formula  space group  case  method  result
Nb$_{4}$C$_{3}$N  Cmmm, orthorhombic  using the Hf$_{4}$C$_{3}$N cell parameters  r²SCAN+SOC  density of states within about 0.2 eV of the Fermi level 0.281 states/eV per atom
Hf$_{2}$VMo$_{2}$  R$\bar{3}$m, rhombohedral  under uniaxial strain of +2.4% in the [11$\bar{2}$0] direction  HSE06 hybrid DFT  density of states within about 0.2 eV of the Fermi level 0.723 states/eV per atom; energy relative to the unstrained cell 3.124 meV/atom; uniaxial stress, positive in tension 2.269 GPa
Ti$_{4}$C$_{2}$AsP  P$\bar{6}$m2, hexagonal  using the Ti$_{4}$C$_{2}$SbP cell parameters  WC  density of states within about 0.2 eV of the Fermi level 0.636 states/eV per atom
ScPdCdZn  F$\bar{4}$3m, cubic  using the ScPdAuZn cell parameters  r2SCAN meta-GGA  density of states within about 0.2 eV of the Fermi level 0.525 states/eV per atom; mean Fermi velocity 5.776 10⁵ m/s; Drude plasma energy (mean over directions) 5.376 eV; resistivity times mean free path, ρλ (mean over directions) 10.57 10⁻¹⁶ Ω m²
CoSi (cobalt monosilicide)  Pnma, orthorhombic  +1% [010] uniaxial strain, lateral dimensions fixed  OFR2  density of states within about 0.2 eV of the Fermi level 0.549 states/eV per atom; energy relative to the unstrained cell 0.606 meV/atom; uniaxial stress, positive in tension 2.252 GPa
HfSnS$_{2}$Te$_{2}$  P3m1, trigonal  under uniaxial strain of +1% in the [11$\bar{2}$0] direction  SCAN  density of states within about 0.2 eV of the Fermi level 0.201 states/eV per atom
YAu5  P4/mmm  -  DFT (PBEsol)  density of states within about 0.2 eV of the Fermi level 0.319 states/eV per atom; shear modulus (Hill average) 30.66 GPa; Young's modulus (Hill average) 85.45 GPa; elastic constant C11 146.0 GPa; elastic constant C12 121.1 GPa; elastic constant C13 123.0 GPa
BaAu$_{2}$  P6/mmm, hexagonal  -  HSE06 hybrid DFT  density of states within about 0.2 eV of the Fermi level 0.269 states/eV per atom